DFT results

With TASK, we obtain for an As dangling bond (backed by one As, one Ga and one In) with S in place of the As near the interface of Al2O3 on As-terminated In0.5Ga0.5As(001) (top interface Al2O3/In0.5Ga0.5As(001) with As termination, no. 1, 0.9 Å on the In0.5Ga0.5As side) (remark: one site in one model; a metastable level in HSE06; the same calculation in HSE06 missed its lab check) a transition level above valence band of In0.5Ga0.5As (0/-1) of 0.45 eV.